First-principles data

Task: estimate the r2SCAN result for Y2PdPt4Si3 (P-4m2).
Answer: average partial charge on yttrium by Bader partitioning 1.87 e, average partial charge on palladium by Bader partitioning -0.35 e, average partial charge on platinum by Bader partitioning -1.54 e and average partial charge on silicon by Bader partitioning 0.92 e

Q: What does r2SCAN+rVV10 give for GaLaSe2 (C2, #5)?
A: The average partial charge on lanthanum by Bader partitioning is 1.75 e, the average partial charge on gallium by Bader partitioning is 0.43 e and the average partial charge on selenium by Bader partitioning is -1.09 e.

Task: estimate the r2SCAN result for DyFe4Ge2 (P42/mnm).
Answer: average partial charge on dysprosium by Bader partitioning 1.53 e, average partial charge on iron by Bader partitioning 0.07 e and average partial charge on germanium by Bader partitioning -0.90 e

Q: What does r2SCAN give for FeMn3AsP3 (Pm, #6)?
A: The average partial charge on manganese by Bader partitioning is 0.73 e, the average partial charge on iron by Bader partitioning is 0.43 e, the average partial charge on arsenic by Bader partitioning is -0.49 e and the average partial charge on phosphorus by Bader partitioning is -0.71 e.

Task: estimate the r2SCAN result for SnInF5 (Immm, #71).
Answer: average partial charge on indium by Bader partitioning 2.21 e, average partial charge on tin by Bader partitioning 1.72 e and average partial charge on fluorine by Bader partitioning -0.79 e

Task: estimate the r2SCAN result for Ta2Te (C2/m, #12).
Answer: average partial charge on tantalum by Bader partitioning 0.43 e and average partial charge on tellurium by Bader partitioning -0.86 e

Q: What does r2SCAN give for LaSc2Se4 (Cmcm)?
A: The average partial charge on lanthanum by Bader partitioning is 1.80 e, the average partial charge on scandium by Bader partitioning is 1.72 e and the average partial charge on selenium by Bader partitioning is -1.31 e.

Q: What does r2SCAN+rVV10 give for MgRb3I5 (I4/mcm, #140)?
A: The average partial charge on rubidium by Bader partitioning is 0.84 e, the average partial charge on magnesium by Bader partitioning is 1.65 e and the average partial charge on iodine by Bader partitioning is -0.83 e.

Q: What does r2SCAN give for Zn2MoO7Se (P21, #4)?
A: The average partial charge on zinc by Bader partitioning is 1.43 e, the average partial charge on molybdenum by Bader partitioning is 2.75 e, the average partial charge on selenium by Bader partitioning is 2.11 e and the average partial charge on oxygen by Bader partitioning is -1.10 e.

Task: estimate the r2SCAN result for ordered Ba0.5Sr0.5Pd (Amm2, #38).
Answer: average partial charge on barium by Bader partitioning 1.12 e, average partial charge on strontium by Bader partitioning 1.31 e and average partial charge on palladium by Bader partitioning -1.22 e

Task: estimate the r2SCAN result for Sr2MgCu2 (P4/mbm).
Answer: average partial charge on strontium by Bader partitioning 1.24 e, average partial charge on magnesium by Bader partitioning 0.23 e and average partial charge on copper by Bader partitioning -1.36 e

Q: What does r2SCAN give for Al5Cu6La (Fddd, #70)?
A: The average partial charge on lanthanum by Bader partitioning is 1.37 e, the average partial charge on copper by Bader partitioning is -1.11 e and the average partial charge on aluminum by Bader partitioning is 1.06 e.

Q: What does r2SCAN give for CsSb2F11 (P21/c, #14)?
A: The average partial charge on cesium by Bader partitioning is 0.97 e, the average partial charge on antimony by Bader partitioning is 3.39 e and the average partial charge on fluorine by Bader partitioning is -0.71 e.

Q: What does r2SCAN give for LaIr4In (F-43m)?
A: The average partial charge on lanthanum by Bader partitioning is 1.51 e, the average partial charge on iridium by Bader partitioning is -0.58 e and the average partial charge on indium by Bader partitioning is 0.81 e.

Q: What does r2SCAN+rVV10 give for Bi2GaIn2 (Ibam, #72)?
A: The average partial charge on indium by Bader partitioning is 0.15 e, the average partial charge on gallium by Bader partitioning is -0.10 e and the average partial charge on bismuth by Bader partitioning is -0.11 e.

Q: What does r2SCAN give for Ga2IrTi3 (P4/mmm, #123)?
A: The average partial charge on titanium by Bader partitioning is 1.18 e, the average partial charge on iridium by Bader partitioning is -1.80 e and the average partial charge on gallium by Bader partitioning is -0.87 e.

Task: estimate the r2SCAN result for Mn2BaGe2 (I4/mmm, #139).
Answer: average partial charge on barium by Bader partitioning 1.23 e, average partial charge on manganese by Bader partitioning 0.52 e and average partial charge on germanium by Bader partitioning -1.14 e

Task: estimate the r2SCAN result for TiHf3Ba4O12 (Amm2, #38).
Answer: average partial charge on barium by Bader partitioning 1.58 e, average partial charge on hafnium by Bader partitioning 2.68 e, average partial charge on titanium by Bader partitioning 2.28 e and average partial charge on oxygen by Bader partitioning -1.39 e

Task: estimate the r2SCAN result for NbTaLi2O4 (P-6m2, #187).
Answer: average partial charge on lithium by Bader partitioning 0.91 e, average partial charge on tantalum by Bader partitioning 1.85 e, average partial charge on niobium by Bader partitioning 1.79 e and average partial charge on oxygen by Bader partitioning -1.36 e

Q: What does r2SCAN give for copper(II) sulphide (CuS) (F-43m, #216)?
A: The average partial charge on copper by Bader partitioning is 0.66 e and the average partial charge on sulfur by Bader partitioning is -0.66 e.

Task: estimate the r2SCAN result for MgCu2O4 (P3m1, #156).
Answer: average partial charge on copper by Bader partitioning 1.42 e, average partial charge on magnesium by Bader partitioning 1.75 e and average partial charge on oxygen by Bader partitioning -1.15 e

Q: What does r2SCAN+U+rVV10 give for CdCl2-type nickelous chloride?
A: The average partial charge on nickel by Bader partitioning is 1.16 e and the average partial charge on chlorine by Bader partitioning is -0.58 e.

Task: estimate the r2SCAN result for dipalladium silicide (Pd2Si) (P4/nmm, #129).
Answer: average partial charge on palladium by Bader partitioning -0.42 e and average partial charge on silicon by Bader partitioning 0.85 e

Q: What does r2SCAN+rVV10 give for PaPb2Ag3Se6 (C2/m, #12)?
A: The average partial charge on silver by Bader partitioning is 0.39 e, the average partial charge on lead by Bader partitioning is 0.96 e, the average partial charge on protactinium by Bader partitioning is 2.14 e and the average partial charge on selenium by Bader partitioning is -0.87 e.

Task: estimate the r2SCAN+U result for LaMn2CmO6 (Pmc21, #26).
Answer: average partial charge on lanthanum by Bader partitioning 2.15 e, average partial charge on manganese by Bader partitioning 1.80 e, mean net Bader charge per curium atom 2.13 e and average partial charge on oxygen by Bader partitioning -1.31 e

Task: estimate the r2SCAN result for Sn2CuPtLa (P4/nmm, #129).
Answer: average partial charge on lanthanum by Bader partitioning 1.60 e, average partial charge on platinum by Bader partitioning -1.52 e, average partial charge on copper by Bader partitioning -0.38 e and average partial charge on tin by Bader partitioning 0.15 e

Q: What does r2SCAN give for ThAsO4Cl (C2/m, #12)?
A: The average partial charge on thorium by Bader partitioning is 2.89 e, the average partial charge on arsenic by Bader partitioning is 2.90 e, the average partial charge on oxygen by Bader partitioning is -1.27 e and the average partial charge on chlorine by Bader partitioning is -0.71 e.

Task: estimate the r2SCAN result for magnesium cobalt sulfide (MgCo2S4) (Fd-3m, #227).
Answer: average partial charge on magnesium by Bader partitioning 1.66 e, average partial charge on cobalt by Bader partitioning 0.84 e and average partial charge on sulfur by Bader partitioning -0.84 e

Task: estimate the r2SCAN+rVV10 result for Pb7PoBr12 (R-3).
Answer: average partial charge on lead by Bader partitioning 1.13 e, average partial charge on polonium by Bader partitioning -0.69 e and average partial charge on bromine by Bader partitioning -0.60 e

Q: What does r2SCAN give for WSr3N4 (Pbca, #61)?
A: The average partial charge on strontium by Bader partitioning is 1.50 e, the average partial charge on tungsten by Bader partitioning is 2.25 e and the average partial charge on nitrogen by Bader partitioning is -1.69 e.

Task: estimate the r2SCAN+U result for chromium orthoborate (CrBO3) (R-3c, #167).
Answer: average partial charge on chromium by Bader partitioning 1.95 e, average partial charge on boron by Bader partitioning 2.42 e and average partial charge on oxygen by Bader partitioning -1.46 e

Task: estimate the r2SCAN result for Pd20Mg3Si6 (Fm-3m, #225).
Answer: average partial charge on magnesium by Bader partitioning 1.62 e, average partial charge on palladium by Bader partitioning -0.54 e and average partial charge on silicon by Bader partitioning 0.98 e